formula & space group & case & method & remark & result & observed \\
\hline
AuNi$_2$PtSc$_4$(10$\bar{1}$0) surface & R$\bar{3}$m & 3.9 Å film & DFT-HSE06 & - & DOS near E$_F$ (about ±0.2 eV) 0.578 states/eV per atom & - \\
TiW$_6$ & R$\bar{3}$m & neutral W vacancy (VW) (next to 3 Ti and 11 W), 28-atom cell & vdW-DF3-opt2 & - & DOS near E$_F$ (about ±0.4 eV) 0.636 states/eV per atom & - \\
Y2IrPd3Ga4 & P-4m2 & - & HISS & - & DOS near E$_F$ (about ±0.4 eV) 0.402 states/eV per atom & - \\
MnYC$_{2}$(11-20) & P6$_{3}$/mmc & d$_{slab}$ = 6.7 Å & HISS & doubtful & work function φ 2.42 eV & - \\
Cd$_3$Mg$_2$S$_4$Te(11$\bar{2}$0) surface & R3m & 6.3 Å film & HISS & - & calculated electronic band gap 3.02 eV & - \\
La$_2$Rh & R$\bar{3}$m & - & DFT-PBEsol & doubtful: it relaxed to a cell whose proportions differ from the given one's by over 8% & E$_{form}$ -0.49 eV per atom & - \\
FeRhTa$_4$ & - & thin film exposing the (101) face, about 8 Å thick, with Ru for the outermost Fe & DFT-HSE06 & - & calculated electronic band gap 0.00 eV & - \\
Pt$_3$Se$_{10}$Zr$_2$ & C2/m & 2D form, 1 layer & DFT (LDA) & doubtful: it includes the strain energy of another functional's geometry & E$_{form}$ -0.66 eV per atom & - \\
GaO$_8$Pt$_3$ & R$\bar{3}$m & neutral Ga self-interstitial (Ga$_\text{i}$), 24-atom cell & GAM & - & DOS near E$_F$ (about ±0.4 eV) 0.344 states/eV per atom & - \\
Al$_3$CuPt$_4$ & Fmmm & - & DFT (LDA) & - & DOS near E$_F$ (about ±0.2 eV) 0.211 states/eV per atom & - \\
Mn$_6$MoTi$_5$(0 0 1) surface & Immm & 6.2 Å film & DFT-PBEsol & - & magnetic moment per atom 0.55 μ_B/atom & - \\
AuBa$_2$Ga$_3$Ge$_4$ & P$\bar{4}$m2 & neutral Ga vacancy (VGa) (5-fold site), 30-atom cell, from the pure elements & MACE-MPA-0 (machine-learned potential) & - & E$_{form}$ 0.87 eV & - \\
BCaIr & C2/m & - & r2SCAN+SOC & doubtful: it includes the strain energy of another functional's geometry & E$_{form}$ -0.63 eV per atom & - \\
Co$_5$Pt$_7$ & Cm & substitutional Fe impurity at the Co site (FeCo) (site 4 of 5), 1 in 15 & DFT-PBEsol & - & DOS near E$_F$ (about ±0.4 eV) 1.108 states/eV per atom; spin polarization around the Fermi energy -38.67 %; total magnetization of the cell 34.05 μB; largest local magnetic moment (spin contribution) 2.855 μB & - \\
W2IrCo & P4/mmm & neutral Ir-on-Co antisite, 32-atom cell, from the pure elements & r2SCAN+rVV10 & - & E$_{form}$ -0.82 eV & - \\
Ag$_7$Au$_2$Sn$_3$ & Amm2 & substitutional Li impurity at the Au site (LiAu), 1 in 6 & DFT-HSE06 & doubtful & DOS near E$_F$ (about ±0.4 eV) 0.279 states/eV per atom & - \\
Nb8Pd & Fmmm & - & DFT-PBEsol & - & atomic volume 17.2 Å^3/atom & - \\
S$_4$Sb$_6$Se$_2$Te$_3$ & Cm & 2D form, 2 layers & DFT (LDA) & doubtful: the gap is so narrow that the bands may be inverted & conduction-band effective mass 0.12 mₑ & - \\
GaRu$_3$Ti$_2$(10$\bar{1}$0) surface & P$\bar{3}$m1 & 3.7 Å film & DFT-HSE06 & doubtful & DOS near E$_F$ (about ±0.2 eV) 0.542 states/eV per atom & - \\
AsSY(0 1 0) surface & Pnma & 9.4 Å film & DFT-r2SCAN & doubtful & work function φ 4.60 eV & - \\
Br$_2$CoO$_3$Sb$_2$ & P$\bar{1}$ & 2D form, 2 layers & rVV10 & not the ground state & E$_{vac}$ − E$_{CBM}$ 4.57 eV & - \\
BaRuP & P4/nmm & (100) surface, 8.1 Å film & DFT (LDA) & - & work function φ 3.23 eV & - \\
Cu$_2$MgSc(10$\bar{1}$0) surface & P6$_3$/mmc & 7.6 Å film & DFT-HSE06 & - & DOS near E$_F$ (about ±0.2 eV) 0.510 states/eV per atom & - \\
Ge$_2$HfO$_8$Zr & Pm & substitutional Ga impurity at the Ge site (GaGe) (site 2 of 2), 1 in 8 & PBE0 & - & calculated widest gap in the density of states around E$_F$ 3.811 eV; calculated E$_{gap}$ (HOMO-LUMO) 0.000 eV & - \\
AgNiZr$_4$(1 0 1) surface & P4/mcc & 8.2 Å film & BEEF-vdW & doubtful: it includes the strain energy of another functional's geometry & surface energy γ 1.60 J/m² & - \\
Ti(10$\bar{1}$1) surface & P6/mmm & 15.9 Å film & DFT-HSE06 & - & work function φ 4.02 eV & Ti (P63/mmc): work function 4.33 eV (approximate) \\
InSb$_2$Ti$_6$ & P$\bar{6}$2m & - & MACE-MPA-0 (machine-learned potential) & - & atomic volume 18.9 Å^3/atom & - \\
rocksalt AsIn & - & substitutional Co impurity at the In site (CoIn), 1 in 27 & DFT-r2SCAN & doubtful & substitution energy 1.25 eV & - \\
Cu$_2$S$_3$Si & Cmc2$_1$ & substitutional Co impurity at the Si site (CoSi), 16.7% Co & DFT-HSE06 & - & largest local magnetic moment (spin contribution) 2.186 μB & - \\
Fe$_5$Si$_3$ & Im$\bar{3}$m & - & rev-vdW-DF2 & - & DOS near E$_F$ (about ±0.4 eV) 0.635 states/eV per atom; spin polarization around the Fermi energy 22.91 %; largest local magnetic moment (spin contribution) 2.378 μB & Fe5Si3 (D8_8 (Mn5Si3 type), P63/mcm): ordered moment 1.05 μB (for Fe, 0 K, 4d site) \\
Sc2S & P4/nmm & (110) surface, 10.2 Å film & DFT-PBEsol & - & surface energy γ 0.90 J/m² & - \\
CuEuSb & P6$_3$/mmc & - & DFT-r2SCAN & - & largest local magnetic moment (spin contribution) 6.925 μB & - \\